DFT results

| Formula | Space group | Case | Theory | Remark | Theoretical electronic band gap [eV] | measured |
|---|---|---|---|---|---|---|
| BaCdB2O5 | C2 | - | sX-LDA | - | 4.3 | - |
| cristobalite-type AlPO$_4$ | I$\bar{4}$, No. 82 | +1.5% uniaxial strain along [100] | hybrid DFT (HSE06) | - | 7.5 | unstrained AlPO4 (phase not stated): optical gap 8.1 eV |
| ordered Ti$_2$Mg$_{0.75}$Cd$_{0.25}$ | C2/m, No. 12 | - | hybrid DFT (HSE06) | - | 0.0 | - |
| InSiP | R3m, No. 160 | - | DFT (r2SCAN) | - | 1.1 | - |
| Be3Hg2ZnS6 | P3m1 | - | hybrid DFT (HSE06) | - | 1.3 | - |
| CaZrN2 | R-3m | +1% biaxial strain in the (0001) plane, other dimensions held | TASK | - | 1.4 | - |
| ordered Mn$_3$GaSn$_{0.5}$Si$_{1.5}$ | Cmmm, No. 65 | - | hybrid DFT (HSE06) | doubtful: it relaxed to a cell whose proportions differ from the given one's by over 8% | 0.0 | - |
| KCuCl$_2$ | I$\bar{4}$2d, No. 122 | - | DFT-PBEsol | - | 1.4 | - |
| ordered SrS$_{0.5}$Te$_{0.5}$ | R$\bar{3}$m, No. 166 | - | LAK | - | 2.2 | - |
| Pt$_6$AuBi | Fm$\bar{3}$m, No. 225 | - | HISS | - | 0.0 | - |
| Na$_2$PbGeTeSe$_3$ | Cm, No. 8 | - | DFT-PBEsol | - | 1.1 | - |
| zinc-blende ZnS | - | -0.8% biaxial strain in the (110) plane | hybrid DFT (HSE06) | - | 3.3 | unstrained ZnS (zincblende, F-43m): band gap 3.7 eV (300 K) |